1. zinc beryllium telluride ZnBe₃Te₄ in P-43m, no. 215: HSE06 computed energy gap 2.70 eV
2. MgCaB₂O₅ in P2₁/c, no. 14: r2SCAN heat of formation -2.97 eV atom⁻¹
3. zircon-type TaBO₄, (101) facet: r2SCAN ionization energy 7.48 eV
4. GeV3O9 in P-1: r2SCAN+U total magnetic moment per atom 0.00 μB/atom
5. rubidium magnesium sulfide Rb₂Mg₂S₃ in C2/m, no. 12: HSE06 computed energy gap 3.39 eV
6. Th3AlC3 in P4/mmm, (111) surface: r2SCAN E_surf 1.27 J m⁻²
7. Ti₄Sn intermetallic in P2₁/m, no. 11, (100) facet: r2SCAN E_surf 1.60 J m⁻²
8. Sr₂AuPb₂ intermetallic in C2/m, no. 12, (001) facet: r2SCAN E_surf 0.54 J m⁻²
9. iron boride Fe₃B₂ in P4/mbm, no. 127: revTPSS mean atomic volume 8.5 Å³/atom
10. Nd2Fe15Al2 in R-3m, (11-20) surface: r2SCAN E_surf 1.81 J m⁻²
11. FeCu₈Y₃Sr₆O₂₂ in P2/m, no. 10: r2SCAN+U shear modulus μ 65 GPa, elastic modulus (E) 169 GPa
12. ordered Hf₀.₂₅Ti₀.₇₅ in P6/mmm, no. 191: r2SCAN shear modulus μ 63 GPa, elastic modulus (E) 158 GPa